First-principles data

r²SCAN on HSE06 geometries run on wurtzite AlN (P63mc), Ga on Al's site next to a vacancy of Al, charge 0, spin 3/2, about Cs symmetry, nucleus: N with 2 Al at 1.86 Å and 1 Ga at 1.92 Å, 3.44 Å from the atom with the most spin finished: C_Q(¹⁴N) = 4.05 MHz, site spin magnetisation (Voronoi-cell integration) = 0.680 electrons